Simulation summary

We ran PBEsol on the (110) surface of In3NP2 [Cmc21] (7.7 Å film) and found that its surface energy is 0.62 J/m2.